Simulation summary

r²SCAN run on MgPtO3 in R-3 finished: magnetic moment = 0.0 μB/atom
r2SCANh run on scheelite calcium tungstate finished: magnetic moment = 0.0 μB/atom
r²SCAN run on orthorhombic yttrium manganite in Pnma finished: magnetic moment = 0.0 μB/atom [lab value: YMnO3 (hexagonal, P63cm): saturation moment per atom = 0.04 μB (in a saturating field, average per Mn over oxygen-deficient strained film on Al2O3 with coexisting ferromagnetic and antiferromagnetic regions, SQUID magnetometry)]
r²SCAN run on monoclinic Al9 Mn3 Sr1 in C2/m finished: magnetic moment = 0.0 μB/atom
HSEsol run on tetragonal Cd1 Mg1 S2 in I-42d finished: magnetic moment = 0.0 μB/atom
vdW-DF-cx run on trigonal S3 Se1 W2 in P3m1 finished: magnetic moment = 0.0 μB/atom
r2SCAN+rVV10 run on As3Se2 in R-3m finished: magnetic moment = 0.0 μB/atom
HSE run on cubic La3 O6 Sc1 in Ia-3 finished: magnetic moment = 0.0 μB/atom
r2SCAN+rVV10 run on orthorhombic Ca1 Ge2 O3 in Pnma finished: magnetic moment = 0.0 μB/atom
r2SCAN+rVV10 run on cubic F6 Pd1 Rb2 in Fm-3m finished: magnetic moment = 0.0 μB/atom
r²SCAN run on tetragonal Al1 Co2 Ga1 in P4/mmm finished: magnetic moment = 0.0 μB/atom
r2SCAN+rVV10 run on rhombohedral As2 Au3 Cs3 in R-3m finished: magnetic moment = 0.0 μB/atom
r²SCAN run on orthorhombic sodium gallium hydride in Cmcm finished: magnetic moment = 0.0 μB/atom
r²SCAN run on ilmenite-type manganese metastannate finished: magnetic moment = 0.0 μB/atom
r²SCAN run on triclinic C3 Fe1 O3 S1 in P-1 finished: magnetic moment = 0.0 μB/atom
r²SCAN run on monoclinic Al1 Cu1 S1 Se1 in Cc finished: magnetic moment = 0.0 μB/atom
r²SCAN run on tetragonal praseodymium orthovanadate in I41/amd (remark: 4f moments left out) finished: magnetic moment = 0.0 μB/atom
r2SCAN+rVV10 run on tetragonal Mo1 Ta2 in I4/mmm finished: magnetic moment = 0.0 μB/atom
r2SCAN+U run on triclinic Mo1 O6 Zr2 in P-1 (remark: the magnetic order is undecided) finished: magnetic moment = 0.2 μB/atom
r²SCAN run on hexagonal strontium hexagallate in P63mc finished: magnetic moment = 0.0 μB/atom
GGA-PBEsol run on Co5Rh in Cm finished: magnetic moment = 1.4 μB/atom
r²SCAN run on triclinic dysprosium tantalate in P-1 (remark: 4f moments left out) finished: magnetic moment = 0.0 μB/atom
r²SCAN run on hexagonal Ru1 Si1 Zr1 in P-62m finished: magnetic moment = 0.0 μB/atom
r2SCAN+rVV10 run on ilmenite-type ZnMnO3 (remark: the magnetic order is undecided) finished: magnetic moment = 0.6 μB/atom